DD-PBE0 on HSE06 geometries predicts that a calcium atom occupying an indium lattice site (Ca(In)) in cubic indium sesquioxide (charge +1, spin 1, on the In site with 6 O at a mean 2.18 Å, about Ci symmetry, nucleus: In with 5 O at 2.08 to 2.21 Å, 2.55 Å from the atom with the most spin, mean of 2 alike) (remark: a lower, rearranged state exists) has an indium-115 quadrupole coupling constant eQV_zz/h of 112 MHz and a net spin within the atom's Voronoi cell of -0.007 electrons.